DFT results

Formula  Symmetry  Case  Theory  Remark  Net spin moment of the cell [μB]  Largest spin moment on one atom [μB]
monoclinic Li2SnGeS4  Cm  point defect Ga(Sn), 1 of 4 replaced  r²SCAN  doubtful  1  0.264